{"formula": "TaTi2Mo9", "sg": "Immm", "xc": "BEEF-vdW", "formation enthalpy [eV/atom]": -0.13}
{"formula": "tetragonal TaFeIr2", "sg": "I-4m2, no. 119", "case": "lattice parameters set to CrFeIr2 values", "xc": "r2SCAN", "remark": "without LO-TO splitting", "highest phonon wavenumber at q = 0 (without LO–TO splitting) [cm⁻¹]": 265}
{"formula": "MnP-type nickel monosilicide", "case": "uniaxial strain ∥ [001]: -2%", "xc": "AM05", "density of states within about 0.2 eV of the Fermi energy [states/eV per atom]": 0.230, "strain energy per atom [meV per atom]": 2.074, "tension-positive uniaxial stress [GPa]": -2.703}
{"formula": "orthorhombic YTeI", "sg": "Pmmn, no. 59", "xc": "r2SCAN+rVV10", "formation enthalpy [eV/atom]": -1.80}
{"formula": "monoclinic yttrium oxysulphide (Y2O2S)", "sg": "C2/c, no. 15", "case": "lattice parameters set to Bi2O2S values", "xc": "PBE0", "computed lowest direct band-gap energy E_dir [eV]": 3.941}
{"formula": "W5Fe", "sg": "P4/mmm", "xc": "HSE06", "density of states within about 0.2 eV of the Fermi energy [states/eV per atom]": 0.356, "spin polarization near the Fermi level [%]": -1.98, "shear modulus (VRH average) [GPa]": 140.1, "polycrystalline Young's modulus (Hill) [GPa]": 361.3, "C11 [GPa]": 503.0, "C12 [GPa]": 185.5}
{"formula": "tetragonal Ag2ScSn", "sg": "P4/mmm, no. 123", "xc": "r2SCAN", "phonon-limited basal-plane resistivity at 300 K [μΩ cm]": 17.32, "e-ph resistivity at 300 K (I ∥ c) [μΩ cm]": 13.53, "total EPC strength λ": 0.336, "electron MFP at 300 K [nm]": 8.478}
{"formula": "orthorhombic Mg2Cd2SSe2Te", "sg": "Amm2, no. 38", "xc": "PBEsol", "harmonic average of the effective mass of holes over crystal directions [m_e]": 0.332, "shear modulus (VRH average) [GPa]": 14.84, "polycrystalline Young's modulus (Hill) [GPa]": 40.30, "polycrystalline Poisson's ratio ν (Hill average)": 0.358, "longitudinal sound speed in the polycrystalline material [km/s]": 3.893}
{"formula": "trigonal Ga2TeS", "sg": "P-3m1, no. 164", "xc": "r2SCAN+D3(BJ)", "lattice parameter a [Å]": 3.841, "unit-cell parameter c [Å]": 16.15, "calculated density [g cm⁻³]": 4.814, "average distance from each atom to its closest neighbor [Å]": 2.461, "minimum first-shell distance around S [Å]": 2.408, "d_max from S to its first coordination shell [Å]": 2.408}
{"formula": "SrMg2Ag4", "sg": "I4/mmm", "xc": "PET-OMAD-S (machine-learned potential)", "shear modulus (VRH average) [GPa]": 24.70, "polycrystalline Young's modulus (Hill) [GPa]": 64.49, "C11 [GPa]": 97.86, "C12 [GPa]": 47.08, "C13 [GPa]": 27.55, "C33 [GPa]": 99.06}
{"formula": "tetragonal HfAg2", "sg": "P4/nmm, no. 129", "xc": "LDA", "remark": "doubtful", "density of states within about 0.2 eV of the Fermi energy [states/eV per atom]": 0.247}
{"formula": "monoclinic Si2SnGe", "sg": "Cc, no. 9", "case": "uniaxial strain ∥ [001]: +2%, transverse dimensions constant", "xc": "HSE06", "computed band gap [eV]": 0.96}
{"formula": "10H-zinc sulphide", "sg": "P6_3mc, no. 186", "case": "-2.4% biaxial strain parallel to (0001)", "xc": "r2SCAN", "static εr": 8.2, "expt.": "unstrained ZnS (ZnS type): static permittivity 8.3"}
{"formula": "trigonal In3NPAs", "sg": "P3m1, no. 156", "xc": "r2SCAN", "density of states within about 0.2 eV of the Fermi energy [states/eV per atom]": 0.099}
{"formula": "tetragonal MoFe2ScN", "sg": "P4/mmm, no. 123", "xc": "r2SCAN", "net magnetic moment μ [μ_B/atom]": 0.00}
{"formula": "rhombohedral CsInS2", "sg": "R-3m, no. 166", "xc": "r2SCAN+rVV10", "average volume per atom [Å3/atom]": 26.5}